1. monoclinic Sn2SiGeO8 in Pm: RPBE (remark: doubtful: it includes the strain energy of another functional's geometry) enthalpy of mixing ΔH_mix from the Pmn21 end members SnSiO4 and SnGeO4 2.857 meV per atom